Computed values

According to HSE06 hybrid DFT, MgKHF2 (P6_3/mmc) has a calculated least direct gap of 5.93 eV.
At the HSE06 hybrid DFT level, Be3SiO5 (P2_1) shows a calculated least direct gap of 8.30 eV.
At the HSE06 hybrid DFT level, zirconium molybdenum chloride (Zr6MoCl12) (R-3) shows a calculated least direct gap of 1.38 eV.
At the HSE06 hybrid DFT level, VS2 (I-42d) shows a calculated least direct gap of 1.00 eV.